Simulation summary

compound	space group	system	functional	remark	result
Si2N2O	Cmc21	B on Si's site next to a vacancy of O, in its lowest form at each charge	HSE	it may have changed its form; not checked against measurements	change in defect formation energy at -2% biaxial strain in the (001) plane for charge state -1, with the Fermi level at the VBM -94 meV
adsorbate-free Al (111) facet	-	C atom (bonded to 3 H and N; one of 2 alike) of intact adsorbed SiH3(NMe2), coverage 0.91 per nm²	r²SCAN+rVV10	-	shortest C–H bond length 1.09 angstrom; d$_{max}$(C–H) 1.10 angstrom; d(C–N) 1.49 angstrom; height above the topmost non-hydrogen atom of the adsorbate-free surface 3.3 angstrom
diamond cubic Si	Fd-3m	Cd on Si's site, net spin 1 μB at charge -1 and 0 μB at charge -2	HSE	such values missed their lab check	spectral width of the emission at T = 0 K (e⁻ capture, initial q = -1) 0.13 eV
4H-SiC	-	titanium–fluorine defect pair (Ti$_{\mathrm{Si}}$–F$_{\mathrm{i}}$), 4H polytype, charge 0, spin 1/2, on the quasi-cubic site of Si, about Cs symmetry, nucleus: Si with 4 C at 1.81 to 1.96 Å and 1 Ti at 2.58 Å, 2.58 Å from the atom with the most spin	DD-PBE0 on HSE06 geometries	this charge is never the stable one; rough, as it's sensitive to the k-mesh; the isotropic part lacks core polarization	²⁹Si isotropic hyperfine coupling constant -4.78 MHz; anisotropic HF interaction constant b for ²⁹Si (defined by A∥ = a + 2b) -0.94 MHz
amorphous GaZnO_x (Ga/Zn = 2/1)	-	Ga atom (neighbours O at 1.82, 1.83 and 1.86 Å; H at 1.60 Å; nearest metal Ga at 2.95 Å; 1.6 Å from the defect) at an O vacancy holding two H (charge 0; as two H on metals; the missing O was bonded to 2 Ga and 1 Zn; nearest metals Ga at 1.7 Å, Ga at 1.9 Å, Zn at 2.0 Å, Zn at 3.0 Å and Ga at 3.1 Å)	r²SCAN	such values missed their lab check; a learned potential made the glass	NQCC C_Q for Ga-71 10.4 MHz; EFG asymmetry parameter η 0.81
cubic CoSi$_{2}$	Fm$\bar{3}$m	scandium diffusing by the vacancy mechanism, starting from Sc on Co's site and a vacancy of Co, whose lowest pair has Sc moved to Si's site	optB86b-vdW on r²SCAN geometries	not checked against measurements; the host rearranges differently round the pair and the lone vacancy	impurity–vacancy binding energy (positive if attractive) 1.47 eV
amorphous In-Ga oxide (In:Ga = 1:2)	-	O atom (bonded to 1 In and 2 Ga; 2.25 Å from the defect) at interstitial H (charge +1; as a hydroxyl; nearest metals Ga at 2.4 Å, Ga at 2.5 Å, In at 3.0 Å, Ga at 3.2 Å and Ga at 3.3 Å)	r²SCAN	such values missed their lab check; a learned potential made the glass; includes a lasting rearrangement of the glass	C_Q(¹⁷O) 6.20 MHz; EFG asymmetry parameter η 0.34
hexagonal TaB$_{2}$	P6/mmm	tungsten-on-tantalum substitution (W$_{\mathrm{Ta}}$)	r²SCAN	not checked against measurements; the ideal crystal is unstable in this method	W impurity formation energy, referenced to bulk W and bulk Ta 1.93 eV